Simulation summary

- orthorhombic AuSiTe (Pnma): r²SCAN+rVV10 first-neighbor distance r(Au–Si) 2.40 Å, first-neighbor distance r(Si–Te) 2.52 Å
- alpha-BaO14P4V2: r²SCAN+U first-neighbor distance r(P–O) 1.51 Å, first-neighbor distance r(V–O) 1.95 Å, first-neighbor distance r(Ba–O) 2.81 Å
- monoclinic Ca2Ag2Si (calcium silver silicide) (C2/c): r2SCAN first-neighbor distance r(Ag–Si) 2.69 Å, first-neighbor distance r(Ca–Ag) 3.06 Å
- RaMn2O4 (P21/m): r²SCAN+U first-neighbor distance r(Mn–O) 1.90 Å, first-neighbor distance r(Ra–O) 2.61 Å
- D03 Mg3Nd: r2SCAN shortest Mg–Mg bond length 3.21 Å, first-neighbor distance r(Nd–Mg) 3.21 Å
- trigonal Cs2TiF6 (cesium titanium fluoride) (P-3m1): r2SCAN first-neighbor distance r(Ti–F) 1.88 Å, first-neighbor distance r(Cs–F) 3.14 Å
- La2PtSn2 (C2/m): r2SCAN first-neighbor distance r(Pt–Sn) 2.74 Å, first-neighbor distance r(La–Pt) 3.18 Å
- CaGeI4 (C2/m): r²SCAN+rVV10 first-neighbor distance r(Ge–I) 3.01 Å, first-neighbor distance r(Ca–I) 3.10 Å
- monoclinic Ba2PdUS6 (barium palladium uranium sulfide) (C2/m): r²SCAN+rVV10 first-neighbor distance r(Pd–S) 2.34 Å, first-neighbor distance r(U–S) 2.48 Å, first-neighbor distance r(Ba–S) 3.11 Å
- tetragonal Rh-Zn compound Rh3Zn (I4/mmm): r2SCAN shortest Rh–Rh bond length 2.68 Å, first-neighbor distance r(Rh–Zn) 2.68 Å
- tetragonal Y-Fe-Cu compound Y5Fe2Cu (I4/mcm): r2SCAN shortest Fe–Fe bond length 2.24 Å, first-neighbor distance r(Y–Fe) 2.94 Å, first-neighbor distance r(Y–Cu) 3.10 Å
- BaNp6F25 (R-3m): r²SCAN+U first-neighbor distance r(Np–F) 2.26 Å, first-neighbor distance r(Ba–F) 3.00 Å
- monoclinic Br3PPd (C2/m): r²SCAN+rVV10 first-neighbor distance r(P–Br) 2.20 Å, first-neighbor distance r(Pd–P) 2.23 Å, first-neighbor distance r(Pd–Br) 2.55 Å
- monoclinic Cs2Tl3Sb (cesium thallium antimonide) (C2/c): r2SCAN first-neighbor distance r(Tl–Sb) 3.08 Å, first-neighbor distance r(Cs–Tl) 3.92 Å
- rhombohedral Ba-Pb compound BaPb3 (R-3m): r2SCAN shortest Pb–Pb bond length 3.19 Å, first-neighbor distance r(Ba–Pb) 3.68 Å
- NbWMo2 (P4/mmm): r2SCAN first-neighbor distance r(Nb–Mo) 2.76 Å, first-neighbor distance r(W–Mo) 2.76 Å
- rhombohedral BaLaSe2 (barium lanthanum selenide) (R-3m): r²SCAN+rVV10 first-neighbor distance r(La–Se) 3.06 Å, first-neighbor distance r(Ba–Se) 3.25 Å
- tetragonal Mg-Ni-Zn compound Mg2Ni2Zn (P4/mbm): r2SCAN shortest Ni–Ni bond length 2.30 Å, first-neighbor distance r(Ni–Zn) 2.37 Å, first-neighbor distance r(Mg–Ni) 2.62 Å
- monoclinic Cu3O16P4V (Pm): r2SCAN first-neighbor distance r(P–O) 1.48 Å, first-neighbor distance r(V–O) 1.77 Å, first-neighbor distance r(Cu–O) 1.86 Å
- tetragonal Lu-Ni-In compound Lu2Ni2In (P4/mbm): r2SCAN shortest Ni–Ni bond length 2.46 Å, first-neighbor distance r(Lu–Ni) 2.75 Å, first-neighbor distance r(Ni–In) 2.89 Å
- orthorhombic La-Pd-Sn compound LaPd5Sn2 (Immm): r2SCAN first-neighbor distance r(Pd–Sn) 2.60 Å, first-neighbor distance r(La–Pd) 3.30 Å
- tetragonal Cr-Ir compound Cr5Ir (P4/mmm): r2SCAN shortest Cr–Cr bond length 2.53 Å, first-neighbor distance r(Cr–Ir) 2.64 Å
- NbCoNiPt (Pmmm): r2SCAN first-neighbor distance r(Nb–Co) 2.62 Å, first-neighbor distance r(Ni–Pt) 2.62 Å
- Na2YInBr6 (R3): r²SCAN+rVV10 first-neighbor distance r(Y–Br) 2.79 Å, first-neighbor distance r(Na–Br) 2.89 Å, first-neighbor distance r(In–Br) 3.15 Å